Simulation summary

## CaYPt4Sn2 (P-6m2), (11-20) surface, 9.0 Å film
HSE06 results
remark: doubtful: it includes the strain energy of another functional's geometry
specific surface energy: 1.2 J/m²

## V-Mn-Ga compound VMn5Ga4 (P4/mmm), (101) surface, film thickness 11.1 Å
PET-OMat-S (machine-learned potential) results
specific surface energy: 1.8 J/m²

## Zr2Ti2BiSb (I4mm), (100) surface, 7.9 Å film
r2SCAN results
specific surface energy: 1.6 J/m²

## Na2Cu2ZrS4 (C2/m), (001) surface, 6.5 Å film
mBEEF results
remark: doubtful: it includes the strain energy of another functional's geometry
specific surface energy: 0.3 J/m²

## uranium cadmium oxide UCdO4 (Cmmm), (010) surface, film thickness 7.1 Å
CHGNet 0.3.0+D3(BJ) (machine-learned potential) results
specific surface energy: 0.4 J/m²

## Mg-Pd-Sn compound Mg2PdSn2 (I4_1/amd), (101) surface, film thickness 9.1 Å
PBEsol results
specific surface energy: 0.7 J/m²

## ordered ScTe0.5Se0.5(11-20) surface (P-6m2), film thickness 5.8 Å
HSE06 results
remark: doubtful: it includes the strain energy of another functional's geometry
specific surface energy: 0.8 J/m²

## indium aluminum nitride In2AlN3 (P-3m1), (10-10) surface, film thickness 13.6 Å
PBEsol results
specific surface energy: 2.1 J/m²

## Rh-Co compound Rh3Co4 (R3m), (11-20) surface, film thickness 5.2 Å
MACE-MPA-0 (machine-learned potential) results
specific surface energy: 2.2 J/m²

## NbRhNi (Amm2), (100) surface, 13.5 Å film
PET-OMat-S (machine-learned potential) results
specific surface energy: 2.3 J/m²

## cesium hexafluoroplatinate(IV) (P-3m1), (11-20) surface, film thickness 9.3 Å
PBEsol results
specific surface energy: 0.3 J/m²

## gold tin arsenide AuSnAs (C2), (100) surface, film thickness 13.3 Å
MACE-MPA-0 (machine-learned potential) results
specific surface energy: 0.3 J/m²

## Rh-Ni-Al compound Rh6NiAl5 (Cmmm), (010) surface, film thickness 18.8 Å
r2SCAN results
remark: doubtful: it includes the strain energy of another functional's geometry
specific surface energy: 2.2 J/m²

## cobalt aluminum silicide CoAl2Si2 (C2/m), (010) surface, film thickness 5.5 Å
r2SCAN results
specific surface energy: 1.5 J/m²

## rubidium scandium oxide RbScO2 (I-42d), (110) surface, film thickness 6.3 Å
HSE06 results
specific surface energy: 1.0 J/m²

## As4 Si2 Sr3(001) surface (C2/c), film thickness 6.2 Å
LDA results
remark: doubtful: it includes the strain energy of another functional's geometry
specific surface energy: 0.6 J/m²

## Y-Pt-Ag compound YPtAg2 (I4/mmm), (100) surface, film thickness 6.0 Å
HSE06 results
remark: doubtful: it includes the strain energy of another functional's geometry
specific surface energy: 1.4 J/m²

## lithium radium tin selenide Li2RaSnSe4 (I-42m), (100) surface, film thickness 7.1 Å
PBEsol results
specific surface energy: 0.4 J/m²

## Zr-Ga compound Zr2Ga (P6_3/mmc), (10-10) surface, film thickness 4.2 Å
r2SCAN-L results
remark: doubtful: it includes the strain energy of another functional's geometry
specific surface energy: 1.8 J/m²

## Fe-Pd-Ni compound Fe2PdNi2 (P4/mbm), (100) surface, film thickness 6.7 Å
PBEsol results
specific surface energy: 2.2 J/m²

## Y-Pd compound Y3Pd2 (P4/mbm), (100) surface, film thickness 7.7 Å
HSE06 results
remark: doubtful: it includes the strain energy of another functional's geometry
specific surface energy: 1.2 J/m²

## HfTiCu (I4mm), (110) surface, 10.7 Å film
vdW-DF2 results
remark: doubtful: it includes the strain energy of another functional's geometry
specific surface energy: 1.7 J/m²

## Br1 F2 K1 Pb1(100) surface (Cmcm), film thickness 11.9 Å
r2SCAN results
specific surface energy: 0.3 J/m²

## niobium palladium silicide Nb2PdSi2 (P4/mbm), (101) surface, film thickness 12.7 Å
PBEsol results
specific surface energy: 2.6 J/m²

## Y-Co-Ga compound Y2Co2Ga (Cmmm), (100) surface, film thickness 5.6 Å
r2SCAN results
remark: doubtful
specific surface energy: 1.5 J/m²

## ZrNbGa (P4/nmm), (100) surface, 7.6 Å film
SevenNet-l3i5 (machine-learned potential) results
specific surface energy: 1.7 J/m²

## yttrium gold silicide YAuSi (P-6m2), (11-20) surface, film thickness 10.7 Å
LDA results
remark: doubtful: it includes the strain energy of another functional's geometry
specific surface energy: 1.7 J/m²

## Ti-Al-Sn compound Ti5AlSn2 (I4/mcm), (100) surface, film thickness 10.5 Å
LDA results
remark: doubtful: it includes the strain energy of another functional's geometry
specific surface energy: 2.0 J/m²

## Ca-Cu-Bi compound CaCuBi (P-62m), (10-10) surface, film thickness 12.4 Å
r2SCAN+D3(BJ)-ATM results
specific surface energy: 0.9 J/m²

## W-Mo compound W5Mo (P4/mmm), (101) surface, film thickness 12.0 Å
EAM (force field) results
specific surface energy: 3.0 J/m²

## Sc2Ag3 (I4/mmm), (110) surface, 9.8 Å film
HSE06 results
remark: doubtful: it includes the strain energy of another functional's geometry
specific surface energy: 1.2 J/m²

## scandium platinum germanide ScPtGe (Pnma), (001) surface, film thickness 14.8 Å
r2SCAN-L results
remark: doubtful: it includes the strain energy of another functional's geometry
specific surface energy: 1.6 J/m²